According to PBEsol + Boltzmann transport, Al-terminated C15 Al2Ca(111) with a flat, clean surface (cut with its top layer 1.73 Å above the next (Ca) layer, primitive surface cell) (remark: the same calculation in r2SCAN missed its lab check on pure metals) has a degree of diffuse electron scattering, 1 - p (0 when purely specular) of 0.482, a thickness-normalised excess resistivity Δρ·d for one surface of a thick film of 8.40 μΩ cm nm, a 1 - p, unrelaxed (0 for a specular surface) of 0.487 and a (ρ − ρ_bulk)·d per surface of a thick film in the fully diffuse limit of 17.43 μΩ cm nm.